Simulation summary

| Crystal | Symmetry | System | Functional | Remark | Average distance from the S site to its first coordination shell [Å] |
|---|---|---|---|---|---|
| Ti2Sc2S7 | C2/m | - | DFT (PBEsol) | - | 2.417 |
| WZrS4 | Pc | - | r2SCAN meta-GGA | - | 2.693 |
| LiCS2 | P21/c | - | DFT (PBEsol) | - | 1.694 |
| SnGe2S3 | Cm | - | DFT (PBE) | - | 2.866 |
| Sb4GaVS10 | Cm | - | DFT (PBE) | - | 2.452 |
| ZrTiS4 | P21/m | - | DFT (PBE) | - | 2.517 |
| Ge2BiSb3S8 | Cm | - | rev-vdW-DF2 | - | 2.810 |
| AlGaIn2S6 | Cm | - | DFT (PBEsol) | - | 2.441 |
| Ge2Sb2S5 | Cm | - | r2SCAN meta-GGA | - | 2.777 |
| Ta3VS10 | Pm | - | DFT (PBEsol) | - | 2.498 |
| InSbS3 | C2/m | - | r2SCAN+D3(BJ) | - | 2.711 |
| NbLiS3 | C2/m | - | DFT (PBEsol) | - | 2.476 |
| Cs2SiS4 | C2/m | - | DFT (PBEsol) | - | 2.124 |
| PbGeS3 | Cm | - | DFT-LDA | - | 2.406 |
| Cd3Ni3S4 | Pm | - | DFT (PBEsol) | - | 2.652 |
| GaAl3S6 | Cm | - | r2SCAN meta-GGA | - | 2.364 |
| Au5In3S4 | C2/m | - | DFT (PBE) | - | 2.340 |
| Al2GaInS6 | Cm | - | DFT-LDA | - | 2.317 |
| BiSbS3 | C2 | - | DFT (PBEsol) | - | 2.703 |
| TaLi5S5 | C2/m | - | DFT (PBE) | - | 2.497 |
| VTaS5 | P21/m | - | DFT (PBEsol) | - | 2.413 |
| ZrHfS4 | P21/m | - | DFT (PBEsol) | - | 2.868 |
| Ge2BiSbS5 | R3m | - | r2SCAN+rVV10 | doubtful: the result may have an error that comes from the set-up or the analysis | 2.762 |
| FeRuS4 | P2/m | - | DFT-LDA | - | 2.247 |
| VBiS4 | P2/m | - | PBE+D3(BJ) | - | 2.380 |
| AuBiS2 | P3m1 | on the lattice of AuBiSe2 | DFT (PBEsol) | doubtful | 2.705 |